First-principles data

## 4H-SiC (P63mc), interstitial B, 4H polytype, charge +3, no free-carrier scattering, 1e20 defects/cm³
HSE06 (partly with r²SCAN force constants) + T-matrix and Boltzmann transport results
remark: the same calculation in r2SCAN missed its lab check on dopants that give free carriers; the defect's scattering is probably a little low; from a small supercell, whose images affect the defect strongly
κ_lat perpendicular to c at room temperature: 356 W m⁻¹ K⁻¹
phonon thermal conductivity parallel to the c-axis at room temperature: 303 W m⁻¹ K⁻¹